First-principles data

crystal	case	method	remark	result
SiO2 on the polar faces of 4H-SiC	Si atom (bonded to 3 C at 1.86 to 1.88 Å and 1 Si at 2.18 Å; bonded to the added Si; 1.4 Å into the 4H-SiC from the interface at the C face (000-1) of 4H-SiC) at Si on C's site (charge 0; 0.4 Å into the 4H-SiC from the interface at the C face (000-1) of 4H-SiC) in a stack	PBEsol ΔSCF on HSE06 geometries	atoms' shifts narrowly missed their lab check; one small model of the interface; the frozen core made Si's shifts 12% too large in test molecules	core-level Si 2p binding-energy shift (relative to the mean line inside the 4H-SiC without the defect) -0.51 eV; initial-state part of the Si 2p shift (relative to the mean line inside the 4H-SiC without the defect) -0.50 eV; final-state (screening) part of the Si 2p shift (relative to the mean line inside the 4H-SiC without the defect) -0.01 eV
HfO2/SiO2/strained-Si0.75Ge0.25(001) stack (Si in-plane lattice parameter)	Si atom (bonded to 1 F at 1.61 Å, 2 Ge at 2.34 to 2.35 Å and 1 Si at 2.42 Å; bonded to the added F; 0.7 Å into the Si0.75Ge0.25 from the Si0.75Ge0.25/SiO2 interface at the channel's lower face) at a Si dangling bond (backed by two Ge and one Si) with added F (charge 0; at the Si0.75Ge0.25/SiO2 interface at the channel's lower face) in a stack	PBEsol ΔSCF on HSE06 geometries	atoms' shifts narrowly missed their lab check; one small model of the interface; the alloy is an ordered stand-in; the frozen core made Si's shifts 12% too large in test molecules	core-level Si 2p binding-energy shift (relative to the same atom without the defect) 0.99 eV; initial-state part of the Si 2p shift (relative to the same atom without the defect) 0.86 eV; final-state (screening) part of the Si 2p shift (relative to the same atom without the defect) 0.13 eV